Crystal	Space group	Method	Result	experiment
magnesium selenide	I4/m	r²SCAN+rVV10 shifted to the HSE06 gap	refractive index extrapolated to infinite wavelength 1.96; clamped-ion dielectric permittivity ε(∞) 3.82; refractive index n (λ = 589 nm) 2.03; Δn(λ → ∞) 0.003; optical birefringence at 589 nm 0.004; Abbe value 19	MgSe (phase not stated): refractive index = 2.42 (at 589 nm); MgSe (rock salt, Fm-3m): electronic permittivity = 5.9
CsSrAlSe₃	Cmcm	r²SCAN+rVV10 shifted to the HSE06 gap	refractive index extrapolated to infinite wavelength 2.07; clamped-ion dielectric permittivity ε(∞) 4.29; refractive index n (λ = 589 nm) 2.16; Δn(λ → ∞) 0.041; optical birefringence at 589 nm 0.048; photon energy at which the direct absorption coefficient reaches 1 μm⁻¹ 3.25 eV	-
K₃Na₂AuP₂	P6₃/mmc	r²SCAN+rVV10 shifted to the HSE06 gap	refractive index extrapolated to infinite wavelength 2.45; clamped-ion dielectric permittivity ε(∞) 5.99; refractive index n (λ = 589 nm) 3.03; Δn(λ → ∞) 0.527; optical birefringence at 589 nm 1.102; photon energy at which the direct absorption coefficient reaches 1 μm⁻¹ 1.69 eV	-
TlCe(CO₃)₂	C2/c	r²SCAN+U shifted to the HSE06 gap	refractive index extrapolated to infinite wavelength 1.73; clamped-ion dielectric permittivity ε(∞) 2.98; refractive index n (λ = 589 nm) 1.75; Δn(λ → ∞) 0.119; optical birefringence at 589 nm 0.124; Abbe value 55	-
LiCu2PdCl6	P1	r²SCAN shifted to the HSE06 gap	refractive index extrapolated to infinite wavelength 2.97; clamped-ion dielectric permittivity ε(∞) 8.85; refractive index n (λ = 589 nm) 2.38; Δn(λ → ∞) 1.461; optical birefringence at 589 nm 1.306; photon energy at which the direct absorption coefficient reaches 1 μm⁻¹ 0.75 eV	-
NiSiF₆·6H₂O	R-3	r²SCAN+U+rVV10 shifted to the HSE06 gap	refractive index extrapolated to infinite wavelength 1.43; clamped-ion dielectric permittivity ε(∞) 2.04; refractive index n (λ = 589 nm) 1.44; Δn(λ → ∞) 0.013; optical birefringence at 589 nm 0.013; Abbe value 96	refractive index = 1.407 (trigonal, at 589 nm, along c)
Ba₂SnSbP	P2₁/m	r²SCAN+rVV10 shifted to the HSE06 gap	refractive index extrapolated to infinite wavelength 3.31; clamped-ion dielectric permittivity ε(∞) 10.9; refractive index n (λ = 589 nm) 3.86; Δn(λ → ∞) 0.632; optical birefringence at 589 nm 0.630; photon energy at which the direct absorption coefficient reaches 1 μm⁻¹ 0.86 eV	-
C₁₇H₁₁NO₄	P-1	r²SCAN+rVV10 shifted to the HSE06 gap	refractive index extrapolated to infinite wavelength 1.84; clamped-ion dielectric permittivity ε(∞) 3.37; refractive index n (λ = 589 nm) 1.89; Δn(λ → ∞) 0.320; optical birefringence at 589 nm 0.357; Abbe value 20	-
Ba6Zn6ZrS14	I4/mcm	r²SCAN+rVV10 shifted to the HSE06 gap	refractive index extrapolated to infinite wavelength 2.33; clamped-ion dielectric permittivity ε(∞) 5.45; refractive index n (λ = 589 nm) 2.46; Δn(λ → ∞) 0.060; optical birefringence at 589 nm 0.078; photon energy at which the direct absorption coefficient reaches 1 μm⁻¹ 2.81 eV	-
Sr₂LaWO₆	C2/m	r²SCAN+U shifted to the HSE06 gap	refractive index extrapolated to infinite wavelength 2.13; clamped-ion dielectric permittivity ε(∞) 4.52; refractive index n (λ = 589 nm) 2.22; Δn(λ → ∞) 0.060; optical birefringence at 589 nm 0.097; photon energy at which the direct absorption coefficient reaches 1 μm⁻¹ 2.66 eV	-
GeAsSe	C2/m	r²SCAN+rVV10 shifted to the HSE06 gap	refractive index extrapolated to infinite wavelength 3.21; clamped-ion dielectric permittivity ε(∞) 10.3; refractive index n (λ = 589 nm) 3.46; Δn(λ → ∞) 0.330; optical birefringence at 589 nm 0.619; photon energy at which the direct absorption coefficient reaches 1 μm⁻¹ 1.22 eV	-
Sr2ScTaO6	Fm-3m	r²SCAN shifted to the HSE06 gap	refractive index extrapolated to infinite wavelength 2.00; clamped-ion dielectric permittivity ε(∞) 3.99; refractive index n (λ = 589 nm) 2.04; Abbe value 35; photon energy at which the direct absorption coefficient reaches 1 μm⁻¹ 5.16 eV; computed excess of the optical onset over the energy gap 0.38 eV	-
Ba₂MnSe₂F₂	P-4m2	r²SCAN shifted to the HSE06 gap	refractive index extrapolated to infinite wavelength 2.09; clamped-ion dielectric permittivity ε(∞) 4.38; refractive index n (λ = 589 nm) 2.19; Δn(λ → ∞) 0.087; optical birefringence at 589 nm 0.121; Abbe value 14	-
Rb₂SrMnF₆	Fm-3m	r²SCAN+U shifted to the HSE06 gap	refractive index extrapolated to infinite wavelength 1.46; clamped-ion dielectric permittivity ε(∞) 2.12; refractive index n (λ = 589 nm) 1.46; Abbe value 87; photon energy at which the direct absorption coefficient reaches 1 μm⁻¹ 7.32 eV; computed excess of the optical onset over the energy gap 2.67 eV	-
TlIn₂NpBr₆	R3	r²SCAN+rVV10 shifted to the HSE06 gap	refractive index extrapolated to infinite wavelength 2.03; clamped-ion dielectric permittivity ε(∞) 4.12; refractive index n (λ = 589 nm) 2.10; Δn(λ → ∞) 0.008; optical birefringence at 589 nm 0.000; Abbe value 19	-
CaBiTi(PO₄)₃	R3c	r²SCAN shifted to the HSE06 gap	refractive index extrapolated to infinite wavelength 1.87; clamped-ion dielectric permittivity ε(∞) 3.48; refractive index n (λ = 589 nm) 1.93; Δn(λ → ∞) 0.015; optical birefringence at 589 nm 0.025; Abbe value 14	-